Calculated properties

| crystal | space group | method | V/N [Å^3/atom] |
|---|---|---|---|
| Bi3Sb | Pmc2_1 | DFT-r2SCAN | 35.8 |
| Ca2NiMnO6 | P21/c | DFT-PBE | 10.5 |